1. Ba3PtO4 in Pmm2: DFT (r2SCAN) energy above competing phases -5 meV/atom
2. K2MnAlO4 in I-4: r²SCAN+U largest atomic moment 3.19 μB, magnetisation 0.00 T, lead of parallel spins over the best other order -3 meV per magnetic atom
3. Li2VS2 in P-3m1: r²SCAN+rVV10 formation energy -1.4 eV per atom
4. RbMgP in P4/nmm: DFT (r2SCAN) formation energy -0.8 eV per atom
5. Pb3TiO5 in P2_1: DFT (r2SCAN) computed band gap 3.0 eV
6. FeBAs in Cmcm: DFT (r2SCAN) volume 13 Å³ per atom
7. LaIr2Ga3 in Cmcm, (100) slab: DFT (r2SCAN) surface energy 1.2 J/m²
8. Hg3TeSe2 in C2: r²SCAN+D4 density 8.62 g/cm³, energy above competing phases 15 meV/atom